According to r²SCAN, the point defect Cd_Pd (13-fold site) in Pd8SnAs2 (palladium tin arsenide) (#2) (1 out of 24) has a substitution energy E_sub of 0.0 eV.
According to optB88-vdW, the point defect Na_Li (site 1 of 2) in Föppl-structure LiO (1 out of 36) (remark: doubtful: it includes the strain energy of another functional's geometry) has a substitution energy E_sub of 0.8 eV.
At the HSE06 level, the point defect Mn_Ag (site 2 of 4) in Ag4HgGe2S7 (#9) (1 out of 8) shows a substitution energy E_sub of -0.9 eV.
At the HSE06 level, Y substituting for W (site 2 of 2) in monoclinic WO3 (P21/c) (1 in 8) (remark: doubtful: the cell isn't fully relaxed) shows a substitution energy E_sub of 3.8 eV.
According to MACE-MPA-0 (machine-learned potential), the point defect Li_As (8-fold site) in NbAs2 (niobium arsenide) (#12) (1 out of 24) has a substitution energy E_sub of 1.6 eV.
According to PET-OMAD-S (machine-learned potential), the point defect Ge_Se in CdI2-type SnSe2 (1 out of 18) (remark: doubtful: it includes the strain energy of another functional's geometry) has a substitution energy E_sub of 1.8 eV.
According to PBEsol, the point defect Cd_V in zircon-type YVO4 (1 out of 6) has a substitution energy E_sub of 12.2 eV.
According to PET-OMat-S (machine-learned potential), the point defect Hg_Zn in intermetallic Zr2Cu2Zn (#127) (1 out of 6) has a substitution energy E_sub of 0.0 eV.
According to PET-OMat-S (machine-learned potential), the point defect Pb_Ag in RhAgF6 (rhodium silver fluoride) (#148) (1 out of 4) has a substitution energy E_sub of -3.6 eV.
According to r²SCAN, the point defect Pd_Ir in intermetallic TaIr2Cu (#139) (1 out of 16) has a substitution energy E_sub of 0.0 eV.
At the HSE06 level, Al substituting for Zn in Ba2ZnSi3 (Fmmm) (1 in 4) (remark: doubtful: it includes the strain energy of another functional's geometry) shows a substitution energy E_sub of 0.2 eV.
According to r²SCAN, the point defect Na_Ca in CaLa2Se4 (calcium lanthanum selenide) (#10) (1 out of 4) has a substitution energy E_sub of 3.0 eV.